Simulation summary

Crystal & Space group & System & Functional & Remark & Surface energy referenced to the bulk and molecular H₂ [J/m²] \\
\hline
SnSi3 & Fmm2 & (010) surface, 9.7 Å film, hydrogen-capped & PET-MAD-S 1.6 (machine-learned potential) & - & 0.388 \\
hexagonal-diamond Ge & P63/mmc & (10-10) surface, 3.5 Å film, hydrogen-capped & GGA-PBEsol & - & 0.295 \\
SnGe₄Si & P3m1 & (112̄0) slab, 4.1 Å film, hydrogen-capped & r²SCAN & doubtful: it includes the strain energy of another functional's geometry & 0.278 \\
GeSi5 & I-4m2 & (100) surface, 3.9 Å film, hydrogen-capped & PET-OMat-S (machine-learned potential) & - & 0.100 \\
diamond cubic Si & Fd3̄m & (0 0 1) slab, 4.1 Å film, hydrogen-capped & GGA-PBE & doubtful: it includes the strain energy of another functional's geometry & 0.493 \\
GeSi3 & P21/m & (010) surface, 5.8 Å film, hydrogen-capped & SevenNet-0 (machine-learned potential) & - & 0.031 \\
SnGeSi & Imm2 & (1 0 0) slab, 4.1 Å film, hydrogen-capped & PET-OMat-S (machine-learned potential) & - & 0.208 \\
SnSi2 & Imma & (100) surface, 4.0 Å film, hydrogen-capped & GGA-PBEsol & - & 0.204 \\
Sn₂GeSi & R3m & (112̄0) slab, 8.6 Å film, hydrogen-capped & MACE-MPA-0 (machine-learned potential) & - & 0.302 \\
wurtzite SiC & - & (101̄0) slab, 8.0 Å film, hydrogen-capped & PBEsol+D3(BJ) & doubtful: it includes the strain energy of another functional's geometry & 0.327 \\
Si₃GeSn₂ & P3m1 & (112̄0) slab, 8.2 Å film, hydrogen-capped & rev-vdW-DF2 & doubtful: it includes the strain energy of another functional's geometry & 0.189 \\
Sn2SiGe3 & P3m1 & (11-20) surface, 8.4 Å film, hydrogen-capped & GGA-PBE & doubtful: it includes the strain energy of another functional's geometry & 0.281 \\